[r²SCAN+rVV10] polar Pca2₁ phase of HfO2 with 6.25 cat.% Nd and compensating vacancies on 1.56% of O sites, 0 GPa, one Hf30Nd2O63 quasirandom supercell, spatially uniform +P to −P switching, cross-plane oxygen motion through Pbcm (remark: this method missed its lab check; real films switch at far lower fields): E_c,int from the path's maximum slope, forward direction = 18.1 MV/cm, backward intrinsic coercive field (maximum-slope estimate from the switching path) = 17.6 MV/cm
[r²SCAN+rVV10] 4-cation-layer brookite TiO2(001) slab in vacuum, bare slab, Miller indices for a 9.2 × 5.4 × 5.1 Å cell (remark: not checked against measurements): average bond length in cation layer 1 from the surface (averaged over both surfaces) = 1.867 Å, average bond length in cation layer 2 from the surface (averaged over both surfaces) = 1.937 Å
[r²SCAN on HSE06 geometries] AlN, carbon incorporated on the aluminum sublattice (C(Al)), charge 0, spin 1/2, about Cs symmetry, nucleus: Al with 4 N at 1.87 to 2.03 Å, 3.15 Å from the atom with the most spin: ²⁷Al C_Q = -7.70 MHz, Voronoi spin population of the atom = 0.029 electrons
[DD-PBE0] a-InGaZnO (In:Ga:Zn = 2:1:1) with one O atom replaced by F, threefold O site in the pristine host, with Ga at 1.87 Å and In at 2.05 and 2.14 Å (remark: a learned potential made the glass; not checked against measurements; one site in one model; includes a lasting rearrangement of the glass): (+1/−1) charge transition level below the CBM = -0.09 eV